formula; symmetry; system; method; remark; result
alpha-Al2O3; #167; C-La pair (C_Al–La_Al); HSE; "C_Al–La_Al(-5) can rearrange into a lower defect; C_Al–La_Al(-5) has rearranged away from the named sites; the host may rearrange around C_Al–La_Al(-5); C_Al–La_Al(-5) may not be converged; shallow levels aren't counted"; minimum stable charge -5 e
Zr2Ti2GeSi; P4mm; (100) surface, ending in ZrTiGe over ZrTiSi; r²SCAN; -; E_vac − E_F 3.88 eV
B1 MgO; -; Al-Ga pair (Al_Mg–Ga_Mg); r²SCAN; -; "binding energy of the complex for Al_Mg^• + Ga_Mg^• -> (Al_Mg-Ga_Mg)^•• (isolated defects minus complex) -0.41 eV; binding energy of the complex for Al_Mg^• + Ga_Mg′ -> (Al_Mg-Ga_Mg)^× (isolated defects minus complex) 0.38 eV"
BiGaTeO6; #149; N atom occupying an O lattice site (N_O); r2SCAN with HSE06 band edges; further charges may be stable; emission FWHM at 300 K for electron capture in charge state 0 0.63 eV
Rb2AgAs3Se6; #14; Sr atom occupying an Ag lattice site (Sr_Ag), in the growth that favours it most; r2SCAN+rVV10 with HSE06 band edges; further charges may be stable; "defect formation energy ΔH_D,q (q = +1, E_F = E_V) 0.48 eV; defect formation energy ΔH_D,q (q = 0, E_F = E_V) 1.81 eV; defect formation energy ΔH_D,q (q = -1, E_F = E_V) 3.12 eV"
Ti2RhIrAs2; #6; Si atom occupying an As lattice site (Si_As), site 1b at 0.62 0.5 0.38; HSE; -; "(0/−) defect level above the top of the valence band 0.02 eV; (0/−) defect level below the bottom of the conduction band 1.71 eV"
Al2Sn(BO3)2F2; #141; Cl atom occupying an O lattice site (Cl_O), site 32i at 0.1 0.13 0.72; r2SCAN with HSE06 band edges; -; "unpaired electron count at charge +1 0.00; unpaired electron count at charge 0 1; unpaired electron count at charge -1 0.00"
MgZrN2 (100); #141; terminated by MgZrN2 over MgZrN2; r²SCAN; -; mean in-plane tensile surface stress 3.2 N/m